Computed values

one-dimensional long-period superstructure Cu3Pd [P4/mmm, #123] was studied in PBEsol, where its near-Fermi-level density of states (DOS, window half-width ≈ 0.4 eV) equals 0.316 states/eV per atom.

Within PBEsol, ordered Mg0.5Zn0.5O [R-3m, #166] (+1.2% shear strain between [11-20] and [1-100]) is found to have a hole effective mass (harmonic mean over directions) of 1.262 m_e.

Within PBEsol, ordered In0.5Al0.5P0.5As0.5 [Pmm2, #25] is found to have a calculated E_gap of 0.79 eV.

In2Al2PBi3 [Pmm2] (+2.4% biaxial strain in the (010) plane, other dimensions held) was studied in MACE-MPA-0 (machine-learned potential), where its strain energy equals 10.10 meV atom⁻¹ and its average in-plane normal stress (+ tensile, − compressive) equals 1.948 GPa.

Within LDA, NbVC2 [R-3m] is found to have a near-Fermi-level density of states (DOS, window half-width ≈ 0.2 eV) of 0.439 states/eV per atom and an average v_F of 4.766 10⁵ m/s.

CN3Ti4 [C2/m, #12] (+1.6% uniaxial strain along [100]) was studied in PBEsol, where its lattice parameter along the a axis equals 10.08 Å, its b lattice parameter equals 2.975 Å, its lattice parameter c equals 5.160 Å, its ρ equals 5.354 g/cm^3, its average distance from each atom to its closest neighbor equals 2.109 Å and its shortest C–neighbor distance in the first coordination shell equals 2.101 Å.

diamond-cubic Ge [Fd-3m] was studied in HSEsol, where its calculated E_g^dir equals 0.276 eV.

Within MACE-MPA-0 (machine-learned potential), MoNb3 [Fm-3m, #225] is found to have a lowest optical phonon frequency at Γ (imaginary shown as negative) of 174.6 cm⁻¹.

Within PBE, AlGaNP [P3m1, #156] (-3% biaxial strain in the (0001) plane, other dimensions held) is found to have a strain energy of 23.31 meV atom⁻¹ and an average in-plane normal stress (+ tensile, − compressive) of -8.374 GPa.

GeSi2C2 [R3m] (at 3 GPa) was studied in GFN1-xTB (tight binding), where its near-Fermi-level density of states (DOS, window half-width ≈ 0.2 eV) equals 0.240 states/eV per atom.

Within rSCAN, Al2CoNi [Cmmm, #65] is found to have a calculated E_gap of 0.00 eV.

Ni2P2Y [I4/mmm, #139] was studied in SevenNet-l3i5 (machine-learned potential), where its average volume per atom equals 14.1 Å³/atom.

Within PET-OMat-S (machine-learned potential), ordered HgS0.25Se0.5Te0.25 [Pm, #6] is found to have an average volume per atom of 31.3 Å³/atom.

ScGaAl2O6 [R3] was studied in MACE-MPA-0 (machine-learned potential) (remark: without LO-TO splitting), where its highest phonon wavenumber at q = 0 (without LO–TO splitting) equals 686 cm⁻¹.

CdMnSSe [Cm, #8] (+2.4% shear strain between [010] and [001]) was studied in PBEsol, where its average distance from each atom to its closest neighbor equals 2.423 Å, its shortest Cd–neighbor distance in the first coordination shell equals 2.520 Å and its largest Cd–ligand distance in the first coordination shell equals 2.636 Å.

Within MACE-MPA-0 (machine-learned potential), GeSi3Sn2 [Imm2, #44] (remark: without LO-TO splitting) is found to have a highest phonon wavenumber at q = 0 (without LO–TO splitting) of 382 cm⁻¹.

Within PBE, K6ZnTe4 [P63mc] is found to have a calculated E_gap of 1.62 eV.

Within r²SCAN, NbO5Ta [P2/m, #10] is found to have a hole effective mass (harmonic mean over directions) of 1.727 m_e.

Within revPBE, a sheet of HfSn2Se6 (+1.5% biaxial strain in its plane) is found to have a CBM depth below vacuum of 5.32 eV.

Within PBE, In2LuO6Sc [I-42m, #121] is found to have an electron effective mass m* of 0.37 m_e.

Ag2Cu3InSn2 [Pm] (+2% biaxial strain in the (100) plane, other dimensions held) was studied in r²SCAN, where its calculated E_gap equals 0.00 eV.

A sheet of GeSb2Se2Te2 was studied in HSE06@PBE, where its calculated E_g^dir equals 1.076 eV.

BInN2 [Pmm2, #25] was studied in HSE06@PBE, where its calculated E_gap equals 1.38 eV.

PbSSeSn [Amm2, #38] was studied in HSE06@PBE (remark: doubtful: the step to a band edge, which was taken from another method's bands, may not hold here), where its calculated E_gap equals 1.13 eV.

Within PBE0@PBE, AlInO3 [R3c, #161] (+1.5% biaxial strain in the (0001) plane) is found to have a calculated E_gap of 4.35 eV.

Ca3Cu2O6Zn [P2/m, #10] was studied in SevenNet-0 (machine-learned potential) (remark: without LO-TO splitting), where its highest phonon wavenumber at q = 0 (without LO–TO splitting) equals 594 cm⁻¹.

Within GFN1-xTB (tight binding), ordered WS1.25Se0.75 [P3m1, #156] (-3% biaxial strain in the (0001) plane, other dimensions held) is found to have an electron effective mass m* of 0.70 m_e.

Hf2S3O [P21] (+1.2% biaxial strain in the (001) plane) was studied in PBE, where its average volume per atom equals 19.4 Å³/atom.

wurtzite BeS [P6_3mc, #186] was studied in HSE06@PBE, where its calculated E_gap equals 4.67 eV. In the lab, BeS (F-43m) shows a band gap of 5.5 eV.

PtS4Sn [P2/m, #10] was studied in GW (G0W0 from PBE), where its calculated E_gap equals 1.54 eV.

Within SCAN, Zr2CN [Pnnm] (remark: doubtful: it includes the strain energy of another functional's geometry) is found to have a relative energy E_rel (reference: Pm ordering) of 4.418 meV atom⁻¹.

Within PET-OMat-S (machine-learned potential), Al2BGaN4 [Pm, #6] is found to have an average volume per atom of 9.7 Å³/atom.